crystal & space group & case & theory & remark & result \\
\hline
Ti$_{3}$PtSr$_{4}$O$_{12}$ & P4/m & electron transport & r²SCAN + spin-orbit coupling & - & S at carrier concentration 1e+18 cm⁻³ and T = 900 K -610 μV/K; S at carrier concentration 1e+19 cm⁻³ and T = 900 K -412 μV/K; S at carrier concentration 1e+20 cm⁻³ and T = 900 K -223 μV/K; S at carrier concentration 1e+21 cm⁻³ and T = 900 K -105 μV/K \\
Cs3AuGe4 & Pmmn & electrons & r²SCAN + spin-orbit coupling & The undoped crystal's own electrons and holes change the coefficient by 10 μV/K or more up to 10¹⁸ per cm³ at 900 K, and the second set's often at heavier doping and lower temperature too. Those values hang on the gap, and on giving electrons and holes the same relaxation time. r2SCAN usually makes a gap too narrow. HSE06 gives these bands a gap of 1.24 eV & S at carrier concentration 1e+18 cm⁻³ and T = 900 K -355 μV/K; S at carrier concentration 1e+19 cm⁻³ and T = 900 K -447 μV/K; S at carrier concentration 1e+20 cm⁻³ and T = 900 K -258 μV/K; S at carrier concentration 1e+21 cm⁻³ and T = 900 K -97 μV/K \\
Zn2TeSe & P-4m2 & holes & HSE06 + spin-orbit coupling & - & S at carrier concentration 1e+18 cm⁻³ and T = 900 K 616 μV/K; S at carrier concentration 1e+19 cm⁻³ and T = 900 K 420 μV/K; S at carrier concentration 1e+20 cm⁻³ and T = 900 K 238 μV/K; S at carrier concentration 1e+21 cm⁻³ and T = 900 K 104 μV/K \\
SnRhSbO$_{6}$ & P4$_{2}$nm & electron transport & r²SCAN + spin-orbit coupling & - & S at carrier concentration 1e+18 cm⁻³ and T = 900 K -638 μV/K; S at carrier concentration 1e+19 cm⁻³ and T = 900 K -444 μV/K; S at carrier concentration 1e+20 cm⁻³ and T = 900 K -258 μV/K; S at carrier concentration 1e+21 cm⁻³ and T = 900 K -111 μV/K \\
CaVSbO6 & P-31c & electrons & HSE06 + spin-orbit coupling & - & S at carrier concentration 1e+18 cm⁻³ and T = 900 K -717 μV/K; S at carrier concentration 1e+19 cm⁻³ and T = 900 K -518 μV/K; S at carrier concentration 1e+20 cm⁻³ and T = 900 K -321 μV/K; S at carrier concentration 1e+21 cm⁻³ and T = 900 K -136 μV/K \\
AlZnPS & R3m & positive charge carriers (holes) & r²SCAN + spin-orbit coupling & - & S at carrier concentration 1e+18 cm⁻³ and T = 900 K 698 μV/K; S at carrier concentration 1e+19 cm⁻³ and T = 900 K 500 μV/K; S at carrier concentration 1e+20 cm⁻³ and T = 900 K 305 μV/K; S at carrier concentration 1e+21 cm⁻³ and T = 900 K 137 μV/K \\
SiO2 & P6222 & electrons & r²SCAN + spin-orbit coupling & - & S at carrier concentration 1e+18 cm⁻³ and T = 900 K -554 μV/K; S at carrier concentration 1e+19 cm⁻³ and T = 900 K -357 μV/K; S at carrier concentration 1e+20 cm⁻³ and T = 900 K -172 μV/K \\
Cd4TeSe3 & P-43m & electrons & HSE06 + spin-orbit coupling & - & S at carrier concentration 1e+18 cm⁻³ and T = 900 K -360 μV/K; S at carrier concentration 1e+19 cm⁻³ and T = 900 K -177 μV/K \\